{"formula": "HCl on β-Si3N4(0001) with surface coverages of 6.0 NH2/nm² and 6.0 NH/nm²", "case": "0.67 intact molecules per nm²", "xc": "CCSD(T)-corrected RPA+rSE//r²SCAN+rVV10", "remark": "not checked against measurements; at best metastable, as a reacted form is lower in r2SCAN+rVV10", "adsorption energy E_ads (negative = exothermic) [eV]": -0.13}